Simulation summary

trigonal Hf$_{3}$S$_{3}$Se$_{2}$Te (P3m1, No. 156) (biaxial ε$_{∥}$ = +0.75%, (0001) plane) was studied in r2SCAN+D3(BJ), where its strain normal to the (0001) plane equals -0.351 %.